According to r²SCAN, Ca5Pd6Sn6 (Im-3m) has a shear modulus of elasticity of 34.7 GPa, a Young modulus of 88.9 GPa, a negative ratio of transverse to axial strain of 0.28, a volumetric mass density of 6.62 g cm⁻³, a bulk modulus −V(∂P/∂V) of 67.7 GPa and an AU of 0.34.

According to r2SCAN+rVV10, K2LiHoCl6 (P21/c) has an atomic volume of 25.5 A^3/atom.